{"compound": "interstitial O2 molecule in 2:1:1 amorphous In-Ga-Zn oxide (ratio In:Ga:Zn)", "system": "at a site beside a void where it rests at charge 0 as a triplet O2 molecule, with O bonded to no metal, and O bonded to Zn at 2.49 Å", "method": "r²SCAN", "remark": "a learned potential made the glass; not checked against measurements, and a related check on crystals missed; one site in one model", "effective correlation energy U [eV]": 0.33}
{"compound": "Ge", "space_group": "P6_3/mmc", "system": "interstitial He at the I3 (T2) stacking fault on (0001), charge 0", "method": "r²SCAN (VASP)", "remark": "not checked against measurements", "segregation energy at the most favorable site in or next to the fault (negative if bound) [eV]": -0.006}
{"compound": "gas-phase ligand exchange between TiBr4 and Si2H6 to form TiHBr3 and SiH3SiH2Br", "method": "PW6B95-D3(BJ)//ωB97X-D3(BJ)", "remark": "not checked against measurements", "singlet TS enthalpy relative to isolated reactants (T = 298 K) [kJ/mol]": 104.8}
{"compound": "adsorbate-free Mo(110)", "system": "surface Mo atom (bonded to 10 Mo, and to C and O of the adsorbate; 0.1 Å above the adsorbate-free surface's top heavy atom) beside intact adsorbed acetic acid, coverage 0.89 per nm²", "method": "r²SCAN+rVV10", "shortest Mo–Mo bond length [angstrom]": 2.68, "d_max(Mo–Mo) [angstrom]": 3.23, "length of the Mo-C bond to the adsorbed species [angstrom]": 2.16, "length of the Mo-O bond to the adsorbed species [angstrom]": 2.33}
{"compound": "gaseous InCl(OH)2", "method": "PBE0-D3(BJ)", "dipole moment [D]": 0.80, "energy of the highest occupied molecular orbital [eV]": -9.06, "theoretical E_gap (HOMO-LUMO) [eV]": 6.71, "zero-point energy (ZPE) [kJ/mol]": 72.1, "standard molar entropy at 298 K [J/(mol K)]": 341, "calculated harmonic wavenumber of the strongest IR absorption band [cm⁻¹]": 314}
{"compound": "Ti-doped Σ3 (112)[1-10] symmetric tilt grain boundary of fcc Cu", "system": "one solute atom per 0.63 nm²", "method": "GGA-PBEsol", "remark": "the same calculation in r2SCAN missed its lab check", "min E_seg vs. substitutional solute in bulk Cu (E_seg < 0: segregation favored) [eV]": -0.18}
{"compound": "adsorbed WO2F2 on Si-terminated tetragonal WSi2(112)", "method": "r²SCAN+rVV10//rev-vdW-DF2", "remark": "the same calculation in rev-vdW-DF2 missed its lab check", "binding energy to the surface (negative if bound) [eV]": -3.47, "formation energy (reference phases: W(s), HF(g), H2O(g), H2(g)) [eV]": -4.01}
{"compound": "the reaction CHCHCCC* → CHCHC* + C2* on Ni/Si-terminated NiSi(111)", "method": "RPBE//rev-vdW-DF2", "remark": "not checked against measurements", "reaction energy with each species adsorbed separately [eV]": 0.00}
{"compound": "face-centered cubic Co", "system": "Fe_Co center", "method": "GGA-PBEsol", "remark": "the same calculation in RPBE missed its lab check", "triply degenerate eigenvalue of the elastic dipole tensor (> 0 for dilatation of the crystal) [eV]": 1.3}
{"compound": "gaseous Si(NHSiMe3)", "system": "name: (trimethylsilylamido)silicon", "method": "ωB97M-V//ωB97X-D3(BJ)", "2S+1 (ground state)": 2}
{"compound": "low-density non-crystalline InGaZnO4 (mass density 5.53 g/cm³)", "system": "Ga atom (bonded to 5 O; to 4 O without the defect; 2.51 Å from the defect) at interstitial H (charge -1; as a hydroxyl; nearest metals Zn at 2.4 Å, Zn at 2.4 Å, Ga at 2.5 Å, In at 2.9 Å and Ga at 2.9 Å)", "method": "r²SCAN", "remark": "such values missed their lab check; a learned potential made the glass; metals trap two of the electrons, and in HSE06 such forms are almost never as stable as charge +1; includes a lasting rearrangement of the glass", "C_Q(⁷¹Ga) [MHz]": 21.0, "EFG tensor asymmetry": 0.88}
{"compound": "surface reaction CH3N* → CH3* + N* on the Ni-terminated δ-Ni2Si(100) surface (axes b < a < c)", "method": "rev-vdW-DF2", "remark": "this method missed its lab check", "activation energy from the adsorbed reactant [eV]": 1.42}